Calculated properties

| crystal | system | theory | remark | antisite segregation energy to the free NiSi2 fracture surface relative to a substitutional site in bulk NiSi2 (negative if bound) [eV] |
|---|---|---|---|---|
| Si substituting for Ni at the coincidence interface of Si-terminated NiSi2(111) with Ti-terminated TiN(111) | one antisite atom per 0.88 nm², matched at 7:12 surface cells, rotated by 10.9°, TiN strained by -2.8% and -2.8% | DFT (r2SCAN) | not checked against measurements; an idealized interface, with no sites tried inside the TiN; the conductor would break within itself first | -0.99 |